Calculated properties

orthorhombic BaCo2Ga3 [Cmcm, #63] | r²SCAN | orbital-resolved DOS at EF for Ba 5d (eV⁻¹ per Ba atom) 0.44 | orbital-resolved DOS at EF for Co 3d (eV⁻¹ per Co atom) 0.78 | orbital-resolved DOS at EF for Ga 4s (eV⁻¹ per Ga atom) 0.022 | orbital-resolved DOS at EF for Ga 4p (eV⁻¹ per Ga atom) 0.28
orthorhombic Ho2Ni2In [Cmmm, #65] | r²SCAN | orbital-resolved DOS at EF for Ho 5d (eV⁻¹ per Ho atom) 0.46 | orbital-resolved DOS at EF for Ni 3d (eV⁻¹ per Ni atom) 0.38 | orbital-resolved DOS at EF for In 5s (eV⁻¹ per In atom) 0.038 | orbital-resolved DOS at EF for In 5p (eV⁻¹ per In atom) 0.42
Ni12Al3As [P4/mmm] | r²SCAN | n(As 4p) per atom summed over filled states 3.7 | As 4p-band center vs. EF (occupied states) -5.78 eV
orthorhombic Sr3In3Sn8 [Immm, #71] | r²SCAN | average net Bader charge per Sr atom 1.37 e | average net Bader charge per In atom -0.15 e | average net Bader charge per Sn atom -0.46 e
Nb8V2Mo [C2/m] | r²SCAN | electronic density of states at the Fermi level N(EF) 1.06 per eV per atom
rhombohedral Sc4RuCu2Al [R-3m, #166] | r²SCAN | abs(CQ) for Cu 3.20 MHz | highest Cu NQR frequency 1.60 MHz | principal EFG component Vzz at the Al site -0.73 ×10²¹ V/m² | EFG asymmetry parameter η at the Al site 0.00 | abs(CQ) for Al 2.58 MHz | highest Al NQR frequency 0.774 MHz
C10H8Br2N2Pb [C2/c] | HSE06 | theoretical lowest direct bandgap 2.70 eV | theoretical Eg^SOC 2.63 eV | theoretical minimum direct band gap with spin-orbit coupling 2.63 eV
monoclinic MnFeRuGa [Cm, #8] | r²SCAN | d ln M/d ln V 0.96 | incompressibility K 161 GPa